DFT results

compound  symmetry  method  magnetization M [μB/atom]
ScHf2IrGeSi  Cmcm  r2SCAN  0.00